quartz (SiO2) [P3_221], defect pair of Al substituting for Si and C substituting for Si, total magnetic moment 2 μB for q = +1 and 1 μB for q = 0 by r²SCAN (remark: from an extrapolated curve; such barriers missed their lab check, and real ones can be far lower) => classical capture barrier from the configuration-coordinate curves (hole capture at charge 0) 0.12 eV, Marcus capture barrier (hole capture at charge 0) 0.13 eV
monoclinic HfO2, Pd substituting for Hf, charge +1, spin 1/2, about C1 symmetry, nucleus: O with 3 Hf at 2.03 to 2.16 Å, 2.94 Å from the atom with the most spin by HSE => isotropic ¹⁷O hyperfine coupling a -4.19 MHz, axial ¹⁷O hyperfine coupling b (A∥ = a + 2b) -4.86 MHz, quadrupole coupling eQVzz/h of ¹⁷O -1.13 MHz, field-gradient asymmetry η 0.72, net spin on the atom (in its Voronoi cell) 0.026 electrons, net s spin on the atom (in its PAW sphere) 0.001 electrons